## fluorinated (0001) face of wurtzite-phase ZnO carrying 5.6 bridging fluorine atoms per square nanometer, after adsorbing 0.9 molecules of HF per square nanometer, periodic surface cell, 1.08 nm² in area
r2SCAN+rVV10 results
remark: a rebuilt layer, which a real surface needn't reach; from a provisional projection; the polar slab has an unscreened field
initial average ICOHP of the back bonds to fluorine and oxygen left intact by the modification, for surface zinc that binds 1 of the introduced fluorine atoms: -1.65 eV
average ICOHP of intact back bonds to F and O after modification, for surface Zn bonded to 1 added F: -1.57 eV